r²SCAN + transition-state theory with r²SCAN vibrations gives Hf2Si (space group I4/mcm) (Si-rich by 0.2 at.%) (remark: this method missed its lab check on diffusion in compounds; a lower path may exist) an Ea(Df.u., ⊥ c, 300 °C) for net transport of whole formula units, non-tracer of 5.08 eV, a lg(D⊥c/(cm²/s)) for net, non-tracer transport of complete formula units, T = 100 °C of -69.8, a lg(D⊥c/(cm²/s)) for net, non-tracer transport of complete formula units, T = 300 °C of -45.9, a lg(D⊥c/(cm²/s)) for net, non-tracer transport of complete formula units, T = 400 °C of -39.2, a D0 for net transport of whole formula units (not tracer), ⟂ c of 0.06 cm²/s and a ΔV* of the net-transport diffusivity of whole formula units (not tracer), in the basal plane of 1.06 atomic volumes. r²SCAN + transition-state theory with r²SCAN vibrations predicts that Ni5Al3 (space group Cmmm) (0.2 at.% off stoichiometry on the Ni-rich side, lattice constants a < b) (remark: this method missed its lab check on diffusion in compounds; a lower path may exist) has an activation energy for net-transport (non-tracer) diffusion of whole formula units along the c axis at 300 °C of 3.15 eV, a common logarithm of the c-axis net-transport diffusivity (not the tracer value) of whole formula units in cm²/s at 100 °C of -42.7, a common logarithm of the c-axis net-transport diffusivity (not the tracer value) of whole formula units in cm²/s at 300 °C of -28.3, a common logarithm of the c-axis net-transport diffusivity (not the tracer value) of whole formula units in cm²/s at 400 °C of -24.1, a pre-exponential factor of the net-transport (non-tracer) diffusion coefficient of whole formula units along the c axis of 0.3 cm²/s and an activation volume of the effective mass-transport diffusion coefficient of complete formula units, non-tracer, ∥ c of 0.86 atomic volumes. RPBE + transition-state theory with r²SCAN vibrations gives Al5Mo (space group R-3c) (Mo-rich by 0.2 at.%) (remark: the same calculation in r2SCAN missed its lab check on diffusion in compounds; a lower path may exist) an activation energy for net-transport (non-tracer) diffusion of whole formula units along the c axis at 300 °C of 2.42 eV, a common logarithm of the c-axis net-transport diffusivity (not the tracer value) of whole formula units in cm²/s at 100 °C of -35.5, a common logarithm of the c-axis net-transport diffusivity (not the tracer value) of whole formula units in cm²/s at 300 °C of -24.1 and a common logarithm of the c-axis net-transport diffusivity (not the tracer value) of whole formula units in cm²/s at 400 °C of -20.9. RPBE + transition-state theory with r²SCAN vibrations predicts that Al3V (space group I4/mmm) (D0_22 phase at stoichiometry) (remark: the same calculation in r2SCAN missed its lab check on diffusion in compounds; uses lower magnetic states in which it wasn't relaxed; a lower path may exist) has an activation energy for net-transport (non-tracer) diffusion of whole formula units along the c axis at 300 °C of 3.77 eV, a common logarithm of the c-axis net-transport diffusivity (not the tracer value) of whole formula units in cm²/s at 100 °C of -49.9, a common logarithm of the c-axis net-transport diffusivity (not the tracer value) of whole formula units in cm²/s at 300 °C of -32.1 and a common logarithm of the c-axis net-transport diffusivity (not the tracer value) of whole formula units in cm²/s at 400 °C of -27.2. PBEsol + transition-state theory with r²SCAN vibrations predicts that RhSi (space group Pnma) (stoichiometric compound) (remark: the same calculation in r2SCAN missed its lab check on diffusion in compounds; a lower path may exist) has an activation energy for net-transport (non-tracer) diffusion of whole formula units along the c axis at 300 °C of 5.13 eV, a common logarithm of the c-axis net-transport diffusivity (not the tracer value) of whole formula units in cm²/s at 100 °C of -66.1, a common logarithm of the c-axis net-transport diffusivity (not the tracer value) of whole formula units in cm²/s at 300 °C of -41.9 and a common logarithm of the c-axis net-transport diffusivity (not the tracer value) of whole formula units in cm²/s at 400 °C of -35.2. RPBE + transition-state theory with r²SCAN vibrations gives CuAl2 (space group I4/mcm) (Cu-rich by 0.2 at.%) (remark: the same calculation in r2SCAN missed its lab check on diffusion in compounds; a lower path may exist) an Ea(Df.u., ⊥ c, 300 °C) for net transport of whole formula units, non-tracer of 1.68 eV, a lg(D⊥c/(cm²/s)) for net, non-tracer transport of complete formula units, T = 100 °C of -24.1, a lg(D⊥c/(cm²/s)) for net, non-tracer transport of complete formula units, T = 300 °C of -16.1 and a lg(D⊥c/(cm²/s)) for net, non-tracer transport of complete formula units, T = 400 °C of -13.9. r²SCAN + transition-state theory with r²SCAN vibrations gives Mo5Si3 (space group I4/mcm) (stoichiometric compound) (remark: this method missed its lab check on diffusion in compounds; a lower path may exist) an Ea(Df.u., ⊥ c, 300 °C) for net transport of whole formula units, non-tracer of 5.65 eV, a lg(D⊥c/(cm²/s)) for net, non-tracer transport of complete formula units, T = 100 °C of -75.4, a lg(D⊥c/(cm²/s)) for net, non-tracer transport of complete formula units, T = 300 °C of -48.7, a lg(D⊥c/(cm²/s)) for net, non-tracer transport of complete formula units, T = 400 °C of -41.4, a D0 for net transport of whole formula units (not tracer), ⟂ c of 9 cm²/s and a ΔV* of the net-transport diffusivity of whole formula units (not tracer), in the basal plane of 1.31 atomic volumes. r²SCAN + transition-state theory with r²SCAN vibrations gives NbSi2 (space group P6222) (0.2 at.% excess Si) (remark: this method missed its lab check on diffusion in compounds; a lower path may exist) an activation energy for net-transport (non-tracer) diffusion of whole formula units along the c axis at 300 °C of 3.98 eV, a common logarithm of the c-axis net-transport diffusivity (not the tracer value) of whole formula units in cm²/s at 100 °C of -57.0, a common logarithm of the c-axis net-transport diffusivity (not the tracer value) of whole formula units in cm²/s at 300 °C of -38.2, a common logarithm of the c-axis net-transport diffusivity (not the tracer value) of whole formula units in cm²/s at 400 °C of -33.0, a pre-exponential factor of the net-transport (non-tracer) diffusion coefficient of whole formula units along the c axis of 0.0006 cm²/s and an activation volume of the effective mass-transport diffusion coefficient of complete formula units, non-tracer, ∥ c of 1.13 atomic volumes. PBEsol + transition-state theory with r²SCAN vibrations predicts that Al2Y (space group Fd-3m) (stoichiometric crystal) (remark: the same calculation in r2SCAN missed its lab check on diffusion in compounds; a lower path may exist) has an Arrhenius activation energy of the mass-transport diffusion coefficient of complete formula units (not a tracer coefficient) at 300 °C of 2.57 eV, a base-10 logarithm of the diffusion coefficient for net transport of the compound as whole formula units, non-tracer, in cm²/s, at 100 °C of -36.3, a base-10 logarithm of the diffusion coefficient for net transport of the compound as whole formula units, non-tracer, in cm²/s, at 300 °C of -24.2 and a base-10 logarithm of the diffusion coefficient for net transport of the compound as whole formula units, non-tracer, in cm²/s, at 400 °C of -20.8. r²SCAN + transition-state theory with r²SCAN vibrations predicts that YSi (space group Cmcm) (Y-rich by 0.2 at.%) (remark: this method missed its lab check on diffusion in compounds; a lower path may exist) has an Ea(Df.u., ∥ a, 300 °C) for net transport of whole formula units, non-tracer of 4.54 eV, a log10 of the mass-transport (not tracer) diffusion coefficient of whole formula units in cm²/s at 100 °C along the a axis of -62.4, a log10 of the mass-transport (not tracer) diffusion coefficient of whole formula units in cm²/s at 300 °C along the a axis of -41.0, a log10 of the mass-transport (not tracer) diffusion coefficient of whole formula units in cm²/s at 400 °C along the a axis of -35.1, an a-axis Arrhenius prefactor of the formula-unit diffusivity for net mass transport, non-tracer of 0.08 cm²/s and an activation volume for net-transport (non-tracer) diffusion of whole formula units along the a axis of 1.40 atomic volumes. RPBE + transition-state theory with r²SCAN vibrations predicts that HfSi2 (space group Cmcm) (Si-rich by 0.2 at.%) (remark: the same calculation in r2SCAN missed its lab check on diffusion in compounds; a lower path may exist) has a local Arrhenius slope −kB ∂ln D/∂(1/T) at 300 °C for net-transport, non-tracer D of whole formula units along b of 5.88 eV, a log10 of the mass-transport (not tracer) diffusion coefficient of whole formula units in cm²/s at 100 °C along the b axis of -78.5, a log10 of the mass-transport (not tracer) diffusion coefficient of whole formula units in cm²/s at 300 °C along the b axis of -50.8 and a log10 of the mass-transport (not tracer) diffusion coefficient of whole formula units in cm²/s at 400 °C along the b axis of -43.1. PBEsol + transition-state theory with r²SCAN vibrations predicts that LaSi2 (space group I41/amd) (stoichiometric compound) (remark: the same calculation in r2SCAN missed its lab check on diffusion in compounds; leaves out a mechanism that could be faster; a lower path may exist) has an activation energy for net-transport (non-tracer) diffusion of whole formula units along the c axis at 300 °C of 3.87 eV, a common logarithm of the c-axis net-transport diffusivity (not the tracer value) of whole formula units in cm²/s at 100 °C of -52.8, a common logarithm of the c-axis net-transport diffusivity (not the tracer value) of whole formula units in cm²/s at 300 °C of -34.5 and a common logarithm of the c-axis net-transport diffusivity (not the tracer value) of whole formula units in cm²/s at 400 °C of -29.4. PBEsol + transition-state theory with r²SCAN vibrations predicts that AuAl (space group P21/m) (no deviation from stoichiometry, 92° between the a and c axes) (remark: the same calculation in r2SCAN missed its lab check on diffusion in compounds; a lower path may exist) has a Arrhenius activation energy at 300 °C of the net-transport (not tracer) diffusivity of whole formula units (across (100)) of 2.24 eV, a log10 of the net-transport (not tracer) diffusivity of whole formula units in cm²/s at 100 °C (across (100)) of -30.7, a log10 of the net-transport (not tracer) diffusivity of whole formula units in cm²/s at 300 °C (across (100)) of -20.2 and a log10 of the net-transport (not tracer) diffusivity of whole formula units in cm²/s at 400 °C (across (100)) of -17.2. PBEsol + transition-state theory with r²SCAN vibrations gives PtAl2 (space group Fm-3m) (Al-rich by 0.2 at.%) (remark: the same calculation in r2SCAN missed its lab check on diffusion in compounds; a lower path may exist) an Arrhenius activation energy of the mass-transport diffusion coefficient of complete formula units (not a tracer coefficient) at 300 °C of 3.59 eV, a base-10 logarithm of the diffusion coefficient for net transport of the compound as whole formula units, non-tracer, in cm²/s, at 100 °C of -46.4, a base-10 logarithm of the diffusion coefficient for net transport of the compound as whole formula units, non-tracer, in cm²/s, at 300 °C of -29.5 and a base-10 logarithm of the diffusion coefficient for net transport of the compound as whole formula units, non-tracer, in cm²/s, at 400 °C of -24.8. PBEsol + transition-state theory with r²SCAN vibrations gives RuAl (space group Pm-3m) (0.2 at.% excess Al) (remark: the same calculation in r2SCAN missed its lab check on diffusion in compounds; uses lower magnetic states in which it wasn't relaxed; a lower path may exist) an Arrhenius activation energy of the mass-transport diffusion coefficient of complete formula units (not a tracer coefficient) at 300 °C of 3.30 eV, a base-10 logarithm of the diffusion coefficient for net transport of the compound as whole formula units, non-tracer, in cm²/s, at 100 °C of -49.4, a base-10 logarithm of the diffusion coefficient for net transport of the compound as whole formula units, non-tracer, in cm²/s, at 300 °C of -33.9 and a base-10 logarithm of the diffusion coefficient for net transport of the compound as whole formula units, non-tracer, in cm²/s, at 400 °C of -29.6. RPBE + transition-state theory with r²SCAN vibrations predicts that IrSi (space group Pnma) (Ir-rich by 0.2 at.%) (remark: the same calculation in r2SCAN missed its lab check on diffusion in compounds; the perfect crystal would probably distort at 0 K; the crystal distorts easily, so it may depend on the cell; may not be converged with the cell's size; a lower path may exist) has a local Arrhenius slope −kB ∂ln D/∂(1/T) at 300 °C for net-transport, non-tracer D of whole formula units along b of 1.96 eV, a log10 of the mass-transport (not tracer) diffusion coefficient of whole formula units in cm²/s at 100 °C along the b axis of -31.0, a log10 of the mass-transport (not tracer) diffusion coefficient of whole formula units in cm²/s at 300 °C along the b axis of -21.8 and a log10 of the mass-transport (not tracer) diffusion coefficient of whole formula units in cm²/s at 400 °C along the b axis of -19.2.